Al$_{2}$ScN$_{3}$ [#156], neutral Al vacancy (site 1 of 4), 48-site supercell by DFT (r2SCAN) => net spin moment of the cell 3 μB, largest spin moment on one atom 0.508 μB